Simulation summary

1. single Ir adatom at an Cu-substituted A-type step of Ir(111), with every second edge atom replaced by Cu: transition-state theory on r²SCAN+rVV10 (remark: this method missed its lab check on barriers; the added element's arrangement is assumed) hop frequency per pathway along the bottom of the step at 25 °C 1.6e-11 s⁻¹, hop frequency per pathway along the bottom of the step at 100 °C 8e-07 s⁻¹, hop frequency per pathway along the bottom of the step at 250 °C 0.18 s⁻¹, hop frequency per pathway along the bottom of the step at 400 °C 170 s⁻¹
2. single Rh adatom at an Sb-substituted B-type step of Rh(111), with every second edge atom replaced by Sb: transition-state theory on PBEsol (remark: the same calculation in r2SCAN+rVV10 missed its lab check on barriers; the adatom is metastable, as it's lower once it enters or rearranges the surface; the added element's arrangement is assumed) hop frequency per pathway along the bottom of the step at 25 °C 9.9 s⁻¹, hop frequency per pathway along the bottom of the step at 100 °C 1800 s⁻¹, hop frequency per pathway along the bottom of the step at 250 °C 690000 s⁻¹, hop frequency per pathway along the bottom of the step at 400 °C 1.8e+07 s⁻¹
3. a single Ti adatom at an A step (with a square microfacet) of Ru(0001): transition-state theory on r²SCAN+rVV10 with PBEsol's prefactor (remark: this method missed its lab check on barriers; the slab's magnetism may be an artefact) hop frequency per pathway along the bottom of the step at 25 °C 53 s⁻¹, hop frequency per pathway along the bottom of the step at 100 °C 8300 s⁻¹, hop frequency per pathway along the bottom of the step at 250 °C 2.7e+06 s⁻¹, hop frequency per pathway along the bottom of the step at 400 °C 6.5e+07 s⁻¹
4. a single Ir adatom at a close-packed step of Cu(100): transition-state theory on PBEsol with r²SCAN+rVV10's prefactor (remark: the same calculation in r2SCAN+rVV10 missed its lab check on barriers; the adatom is metastable, as it's lower once it enters or rearranges the surface) hop frequency per pathway along the bottom of the step at 25 °C 220 s⁻¹, hop frequency per pathway along the bottom of the step at 100 °C 23000 s⁻¹, hop frequency per pathway along the bottom of the step at 250 °C 4.9e+06 s⁻¹, hop frequency per pathway along the bottom of the step at 400 °C 9.4e+07 s⁻¹
5. Mo self-adatom at a close-packed step on Mo(110), Si impurities filling alternate edge positions: transition-state theory on RPBE with r²SCAN+rVV10's prefactor (remark: the same calculation in r2SCAN+rVV10 missed its lab check on barriers; the adatom is metastable, as it's lower once it enters or rearranges the surface; the added element's arrangement is assumed) hop frequency per pathway along the bottom of the step at 25 °C 11 s⁻¹, hop frequency per pathway along the bottom of the step at 100 °C 2100 s⁻¹, hop frequency per pathway along the bottom of the step at 250 °C 870000 s⁻¹, hop frequency per pathway along the bottom of the step at 400 °C 2.4e+07 s⁻¹
6. a single Ta adatom at an A step (with a square microfacet) of Co(0001): transition-state theory on r²SCAN+rVV10 with RPBE's prefactor (remark: this method missed its lab check on barriers) hop frequency per pathway along the bottom of the step at 25 °C 6.8e+07 s⁻¹, hop frequency per pathway along the bottom of the step at 100 °C 5.5e+08 s⁻¹, hop frequency per pathway along the bottom of the step at 250 °C 5.9e+09 s⁻¹, hop frequency per pathway along the bottom of the step at 400 °C 2.2e+10 s⁻¹
7. single Ta adatom at a close-packed step of W(110): transition-state theory on RPBE with r²SCAN+rVV10's prefactor (remark: the same calculation in r2SCAN+rVV10 missed its lab check on barriers) hop frequency per pathway along the bottom of the step at 25 °C 0.40 s⁻¹, hop frequency per pathway along the bottom of the step at 100 °C 140 s⁻¹, hop frequency per pathway along the bottom of the step at 250 °C 120000 s⁻¹, hop frequency per pathway along the bottom of the step at 400 °C 4.7e+06 s⁻¹